Calculated properties

the gas-phase ion-pair formation e⁻ + GeH3(iBu) → GeH2(iBu)⁺ + H⁻ + e⁻ was studied in PBE0-D3(BJ)//ωB97X-D3(BJ) (remark: not checked against measurements), where its thermodynamic threshold energy at 0 K equals 9.71 eV. Within PBE0-D3(BJ)//ωB97X-D3(BJ), the gas-phase dissociative ionization e⁻ + BMe(NMe2)2 → B(NMe2)2⁺ + CH3 + 2 e⁻ (remark: not checked against measurements) is found to have a thermodynamic threshold energy at 0 K of 9.15 eV. the gas-phase dissociative ionization e⁻ + Ir(PMe3) → Ir⁺ + PMe3 + 2 e⁻ was studied in PBE0-D3(BJ)//ωB97X-D3(BJ) (remark: not checked against measurements; a ground state's spin is unsure), where its thermodynamic threshold energy at 0 K equals 11.59 eV. Within PBE0-D3(BJ)//ωB97X-D3(BJ), the gas-phase dissociative ionization e⁻ + Ni(MeCp)(OH) → Ni(MeCp) + OH⁺ + 2 e⁻ (remark: not checked against measurements) is found to have a thermodynamic threshold energy at 0 K of 17.06 eV. the gas-phase ion-pair formation e⁻ + Ta(NEt)H3 → Ta(NEt)H2⁺ + H⁻ + e⁻ was studied in B2GP-PLYP-D3(BJ)//ωB97X-D3(BJ) (remark: not checked against measurements), where its thermodynamic threshold energy at 0 K equals 9.76 eV. Within CCSD(T)//ωB97X-D3(BJ), the gas-phase dissociative electron attachment e⁻ + CH2ClCH2Cl → CH2ClCH2⁻ (as loosely held pieces) + Cl (parent molecule: 1,2-dichloroethane) (remark: not checked against measurements) is found to have a thermodynamic threshold energy at 0 K of 0.53 eV. Within r2SCAN-D4//ωB97X-D3(BJ), the gas-phase ion-pair dissociation e⁻ + WOCl₂ → WOCl⁺ + Cl⁻ + e⁻ (remark: not checked against measurements; a ground state's spin is unsure) is found to have a thermodynamic threshold energy at 0 K of 9.63 eV. H⁻ production by DEA to gas-phase SiH₃(OCH₂CF₃) with SiH₂(OCH₂CF₃) as the neutral fragment was studied in ωB97M-V//ωB97X-D3(BJ) (remark: not checked against measurements), where its thermodynamic threshold energy at 0 K equals 3.19 eV.